We ran DFT-r2SCAN on IrSbTe in P2₁3 and found that its formation energy is -0.48 eV per atom. We ran DFT-r2SCAN on Th₂Ir₂Pb in P4/mbm and found that its formation energy is -0.88 eV per atom.